When the reactant complex of the gas-phase ligand exchange GaF3 + SiH2Cl2 → GaHF2 + SiHCl2F (singlet) is calculated with r²SCAN-D4//ωB97X-D3(BJ) (remark: not checked against measurements), the H(298 K) − ΣH(free reactants, 298 K) is -59.6 kJ mol⁻¹.
When the prereaction complex for the ligand exchange PtCl2(CO)2(g) + BH3(g) → PtHCl(CO)2(g) + BH2Cl(g) (singlet spin state) is calculated with ωB97M-V//ωB97X-D3(BJ) (remark: not checked against measurements), the H(298 K) − ΣH(free reactants, 298 K) is -37.4 kJ mol⁻¹.
When the reactant complex of the gas-phase abstraction Ru(dmpd)2 + CH3 → Ru(CH3C(CH2)CHC(CH2)CH2)(dmpd) + CH4 (doublet; dmpd: 2,4-dimethylpentadienyl) is calculated with ωB97M-V//ωB97X-D3(BJ) (remark: not checked against measurements), the H(298 K) − ΣH(free reactants, 298 K) is -2.7 kJ mol⁻¹.
We ran r²SCAN-D4//ωB97X-D3(BJ) on the reactant complex of the gas-phase abstraction NiCl2 + H → NiCl + HCl (doublet) (remark: not checked against measurements) and found that its H(298 K) − ΣH(free reactants, 298 K) is -169.0 kJ mol⁻¹.
We ran PBE0-D3(BJ)//ωB97X-D3(BJ) on the reactant complex of the gas-phase reaction WF6 + Si(NH2)4 → W(NHSi(NH2)3)F5 + HF (singlet; second reactant: a molecular model of an amino group; surface modeled: silicon nitride) (remark: not checked against measurements) and found that its H(298 K) − ΣH(free reactants, 298 K) is -47.1 kJ mol⁻¹.
When an intermediate in the gas-phase ligand metathesis Rh(CH2CHCH2)(CO)2 + Si2H6 → RhH(CO)2 + CH2CHCH2SiH2SiH3 (singlet spin state, its reacting bonds limited to the old rhodium–carbon and the new rhodium–hydrogen) is calculated with r²SCAN-D4//ωB97X-D3(BJ) (remark: not checked against measurements), the H(298 K) − ΣH(free reactants, 298 K) is -28.4 kJ mol⁻¹.
We ran r²SCAN-D4//ωB97X-D3(BJ) on the prereaction complex for the ligand exchange AlF3(g) + SiH2Cl2(g) → AlHF2(g) + SiHCl2F(g) (singlet spin state) (remark: not checked against measurements) and found that its H(298 K) − ΣH(free reactants, 298 K) is -61.3 kJ mol⁻¹.
When the pre-reactive complex for the protonolysis reaction RhCl(CO)2 + CH3OH → Rh(CH3O)(CO)2 + HCl in the gas phase (singlet spin state) is calculated with PBE0-D3(BJ)//ωB97X-D3(BJ) (remark: not checked against measurements), the H(298 K) − ΣH(free reactants, 298 K) is -113.1 kJ mol⁻¹.
When the product complex of the gas-phase ligand exchange Ti(CH3)2Cp2 + AlH3 → TiH(CH3)Cp2 + AlH2(CH3) (singlet) is calculated with ωB97M-V//ωB97X-D3(BJ) (remark: not checked against measurements), the H(298 K) − ΣH(free reactants, 298 K) is -118.7 kJ mol⁻¹.
We ran PBE0-D3(BJ)//ωB97X-D3(BJ) on an intermediate of the gas-phase ligand exchange SiCl4 + AlH(CH3)2 → SiHCl3 + Al(CH3)2Cl (singlet, with both the old and the new bonds) (remark: not checked against measurements) and found that its H(298 K) − ΣH(free reactants, 298 K) is -19.2 kJ mol⁻¹.
We ran r²SCAN-D4//ωB97X-D3(BJ) on the prereaction complex for the ligand exchange MoCl4(g) + SiH(CH3)3(g) → MoHCl3(g) + SiCl(CH3)3(g) (triplet state) (remark: not checked against measurements) and found that its H(298 K) − ΣH(free reactants, 298 K) is -38.1 kJ mol⁻¹.
We ran PW6B95-D3(BJ)//ωB97X-D3(BJ) on the product-side complex in the gas-phase protolytic ligand exchange MoF6 + H2O2 → Mo(OOH)F5 + HF (singlet spin state) (remark: not checked against measurements) and found that its H(298 K) − ΣH(free reactants, 298 K) is -41.9 kJ mol⁻¹.
When the reactant complex of the gas-phase ligand exchange TiF4 + AlH(CH3)2 → TiHF3 + Al(CH3)2F (singlet) is calculated with PW6B95-D3(BJ)//ωB97X-D3(BJ) (remark: not checked against measurements), the H(298 K) − ΣH(free reactants, 298 K) is -59.9 kJ mol⁻¹.
When the reactant complex of the gas-phase reaction Hf(CH3O)3Cp + SiH3NHSiH3 → Hf(N(SiH3)2)(CH3O)2Cp + CH3OH (singlet; second reactant: a molecular model of an imide bridge; surface modeled: silicon nitride) is calculated with r²SCAN-D4//ωB97X-D3(BJ) (remark: not checked against measurements), the H(298 K) − ΣH(free reactants, 298 K) is -32.1 kJ mol⁻¹.
When the product complex of the gas-phase reaction MoO2Br2 + SiH(NH2)3 → MoH(O)2Br + SiBr(NH2)3 (singlet; second reactant: a molecular model of a hydride on nitride; surface modeled: silicon nitride) is calculated with r²SCAN-D4//ωB97X-D3(BJ) (remark: not checked against measurements), the H(298 K) − ΣH(free reactants, 298 K) is -67.6 kJ mol⁻¹.
When the pre-reactive complex for the protonolysis reaction Ga(CH3)3 + CH3OH → Ga(CH3O)(CH3)2 + CH4 in the gas phase (singlet spin state) is calculated with ωB97M-V//ωB97X-D3(BJ) (remark: not checked against measurements), the H(298 K) − ΣH(free reactants, 298 K) is -51.2 kJ mol⁻¹.